Formula, Symmetry, Case, Theory, Remark, "Lattice relaxation energy in charge state -2, starting from the relaxed structure of charge state -1 [eV]"
monoclinic hafnium oxide, P21/c, "Na_Hf, N↑ − N↓ equivalent to 0 μB at q = -1 and 1 μB at q = -2", DD-r²SCAN, one charge is never the lowest (negative U); such values missed their lab check, 4.84